{"compound": "S diffusion into the stepped Ir(211) surface", "system": "starting at the energetically preferred surface site and ending at the preferred site in the first 2.15 Å below the surface, 1.4 S atoms/nm²", "method": "rev-vdW-DF2", "remark": "not checked against measurements; the saddle leads to a state with a displaced host atom", "overall barrier (without zero-point energy) [eV]": 4.18, "zero-point correction to the barrier [eV]": -0.02, "rate prefactor (300 °C) [s⁻¹]": 5.2e+12}
{"compound": "amorphous Al2O3 film surface carrying 7.2 fluorine atoms per nm²", "system": "ligand transfer F* + SiCl3(CH3) → Cl* + SiFCl2(CH3), which hands Cl to a top Al atom (originally bonded to 2 O and 2 F), surface area of 1.11 nm² per cell", "method": "HSE06-D3(BJ)//r2SCAN+rVV10", "remark": "r2SCAN+rVV10 missed its lab check on barriers; a more strongly bound state lies off this path; one patch of a glass that a learned potential made; the barrier may be largely the molecule's release from another site; the surface is metastable, as it has a lower form", "overall barrier (largest rise from any state to a later one, desorption included) [eV]": 0.75}
{"compound": "O penetration into Ru(10-10)", "system": "10.1 O/nm² (7/cell), weakest-bound adatom, surface → subsurface (≤ 2.15 Å deep), most stable site of each, rest on the surface", "method": "BEEF-vdW on rescaled rev-vdW-DF2 geometries", "remark": "not checked against measurements; a lower route may have been missed; the saddle leads to a state with another adatom moved", "overall barrier (without zero-point energy) [eV]": 2.65}
{"compound": "hydroxylated β-Ga2O3(010) with 5.8 terminal and 5.8 bridging OH/nm²", "system": "reaction O-H* + O-Sn(NMe2)3* → (O)2Sn(NMe2)2* + HNMe2 (later ligand exchange; following O-H* + Sn(NMe2)4 → O-Sn(NMe2)3* + HNMe2; the grafted Sn is bonded to one O and one OH of the surface), A = 1.37 nm² per surface cell", "method": "ωB97M-V//r2SCAN+rVV10", "remark": "r2SCAN+rVV10 missed its lab check on barriers; a higher saddle may lie on the way; the path ends above the lowest product, and the step's own rise may be far lower", "overall barrier (largest rise from any state to a later one, desorption included) [eV]": 1.71}